According to DFT-r2SCAN, an O atom (bonded to 2 Ga and 2 Zn; 3.00 Å from the defect) at an O vacancy holding one H (charge -1; as H on metal; the missing O was bonded to 2 Ga and 2 Zn; nearest metals Ga at 1.8 Å, Ga at 2.2 Å, Zn at 2.4 Å, Zn at 2.6 Å and Zn at 2.9 Å) in amorphous mixed oxide of indium, gallium and zinc in the atomic proportions 1:3:6 (remark: such values missed their lab check; a learned potential made the glass; metals trap two of the electrons, and in HSE06 such forms are almost never as stable as charge +1) has a ¹⁷O C_Q of 2.86 MHz and an asymmetry parameter η of the electric field gradient tensor of 0.83. According to LAK on r²SCAN geometries, an O atom (bonded to 2 In and 1 Zn; 3.30 Å from the defect) at an O vacancy (charge +2; the missing O was bonded to 4 In and 1 Zn; nearest metals Zn at 2.2 Å, In at 2.5 Å, In at 2.6 Å, In at 2.7 Å and In at 2.8 Å) in In-Zn-O in the amorphous phase (In:Zn at. ratio 5:1) (remark: such values missed their lab check; a learned potential made the glass) has a ¹⁷O C_Q of 4.32 MHz. At the LAK on r²SCAN geometries level, an O atom (bonded to 1 In and 4 Zn; 3.11 Å from the defect) at an O vacancy holding one H (charge -1; as H on metal; the missing O was bonded to 1 In and 3 Zn; nearest metals Zn at 1.5 Å, Zn at 1.7 Å, Zn at 1.8 Å, Zn at 2.6 Å and Zn at 2.9 Å) in In-Zn-O in the amorphous phase (In:Zn at. ratio 1:3) (remark: such values missed their lab check; a learned potential made the glass; metals trap two of the electrons, and in HSE06 such forms are almost never as stable as charge +1) shows a ¹⁷O C_Q of 2.09 MHz. According to LAK on r²SCAN geometries, an O atom (bonded to 4 In; 3.28 Å from the defect) at an O vacancy (charge 0; the missing O was bonded to 3 In; nearest metals In at 1.8 Å, In at 2.0 Å, In at 2.0 Å, Ga at 3.2 Å and In at 3.6 Å) in In-Ga-O in the amorphous phase (In:Ga at. ratio 1:1) (remark: such values missed their lab check; a learned potential made the glass) has a ¹⁷O C_Q of 1.43 MHz. According to DFT-r2SCAN, an O atom (bonded to 1 In, 2 Ga and 1 Zn; 3.95 Å from the defect) at interstitial H (charge -1; as a hydroxyl; nearest metals Ga at 2.6 Å, Zn at 2.6 Å, Zn at 2.8 Å, In at 2.9 Å and In at 3.1 Å) in non-crystalline InGaZnO4 (remark: such values missed their lab check; a learned potential made the glass; metals trap two of the electrons, and in HSE06 such forms are almost never as stable as charge +1) has a ¹⁷O C_Q of -2.33 MHz and an asymmetry parameter η of the electric field gradient tensor of 0.83. According to LAK on r²SCAN geometries, an O atom (bonded to 1 In and 3 Ga; to 1 In and 2 Ga without the defect; 2.47 Å from the defect) at interstitial H (charge -1; as H on metal; nearest metals Zn at 1.7 Å, Ga at 1.9 Å, Zn at 2.6 Å, Ga at 2.9 Å and In at 3.0 Å) in amorphous mixed oxide of indium, gallium and zinc in the atomic proportions 1:2:1 (remark: such values missed their lab check; a learned potential made the glass; usually not the lowest form at this charge; includes a lasting rearrangement of the glass) has a ¹⁷O C_Q of 3.42 MHz. According to LAK on r²SCAN geometries, an O atom (bonded to 2 Ga and 1 Zn; 3.62 Å from the defect) at interstitial H (charge +1; as a hydroxyl; nearest metals Zn at 2.4 Å, Zn at 2.5 Å, Ga at 2.6 Å, Zn at 2.7 Å and In at 2.7 Å) in amorphous In-Ga-Zn oxide (In:Ga:Zn = 1:3:2) (remark: such values missed their lab check; a learned potential made the glass; the sign means little, as η is near 1) has a ¹⁷O C_Q of -2.34 MHz. According to DFT-r2SCAN, an O atom (bonded to 3 In; 3.49 Å from the defect) at interstitial H (charge +1; as a hydroxyl; nearest metals Ga at 2.3 Å, Zn at 2.5 Å, In at 2.7 Å, Ga at 2.7 Å and Zn at 2.8 Å) in amorphous mixed oxide of indium, gallium and zinc in the atomic proportions 2:1:1 (remark: such values missed their lab check; a learned potential made the glass) has a ¹⁷O C_Q of 4.73 MHz and an asymmetry parameter η of the electric field gradient tensor of 0.36.